First-principles data

ML MoSSe (S side down) supported on Pt(100) was studied in r2SCAN+rVV10 with HSE06 band edges (remark: this method failed a lab check: a barrier's change between two contacts, against spectra), where its electron injection barrier equals 0.79 eV and its hole injection barrier equals 1.157 eV.